1. thortveitite-type indium pyrosilicate, -4.5% biaxial strain in the (010) plane: r²SCAN CBM effective mass 0.38 m0
2. Ga5AlP2Sb4 (#5): GGA-PBEsol CBM effective mass 0.05 m0
3. Cd3Be2STe4 (#8), +4.5% shear strain between [010] and [100]: GGA-PBEsol CBM effective mass 0.14 m0
4. NbSeSH (#160), -3% uniaxial strain along [11-20]: AM05 (remark: doubtful) CBM effective mass 0.65 m0
5. LiBaSbICl5 (P1): DFT-LDA CBM effective mass 0.72 m0
6. C14H8S6 (#14), at 1 GPa: vdW-DF-cx CBM effective mass 2.10 m0
7. AgSbS16F6 (#15), at 1.5 GPa: DFT-LDA CBM effective mass 3.15 m0
8. BaS (Pm-3m), at 3 GPa: GGA-PBEsol CBM effective mass 0.32 m0
9. ScGeNO2 (#74): GGA-PBEsol CBM effective mass 0.93 m0
10. WMo2Se4Te2 (#156), +3.6% uniaxial strain along [11-20], other dimensions held: SOGGA CBM effective mass 0.62 m0
11. ordered CdAlSi0.5Ge0.5O4F (#5): rev-vdW-DF2+U CBM effective mass 0.35 m0
12. C3H20N4Se10 (#42): rVV10 CBM effective mass 0.99 m0
13. CBr4N2S3 (#33): r2SCAN+D4 (remark: doubtful) CBM effective mass 6.09 m0
14. SrGeSe2 (#26), on the lattice of SrSnSe2: r²SCAN CBM effective mass 0.51 m0
15. Pb3ZnTaNbO9 (P3m1): GGA-PBEsol CBM effective mass 0.39 m0
16. LuTaS4 (#13): rSCAN CBM effective mass 1.21 m0
17. ordered Sr0.5Ca0.5HfO3 (#123): rev-vdW-DF2 CBM effective mass 0.49 m0
18. Mg6GeO8 (#225), -0.8% biaxial strain in the (001) plane: r2SCAN+rVV10 CBM effective mass 0.37 m0
19. NaScRuH6 (F-43m), on the lattice of NaLaRuH6: PBEsol+U+SOC CBM effective mass 1.02 m0
20. potassium hexabromostannate(IV) (K2SnBr6) (#87), on the lattice of K2GeBr6: r²SCAN CBM effective mass 0.46 m0
21. lithium scandium oxide (LiScO2) (#166): r2SCAN+D3(BJ) CBM effective mass 0.60 m0
22. Hf3ZrS8 (R-3m), +2.4% uniaxial strain along [1-100]: optB88-vdW CBM effective mass 0.50 m0
23. GeH3BCl5NSi (#11), at 1 GPa: r2SCAN+D3(BJ) CBM effective mass 2.32 m0
24. sodium lanthanum titanate (NaLaTi2O6) (#146): HSE (remark: doubtful) CBM effective mass 0.82 m0